DFT results

r²SCAN gives NbVO5 (C2/m) an average bond length from V to its 6 closest atoms of 2.051 Å.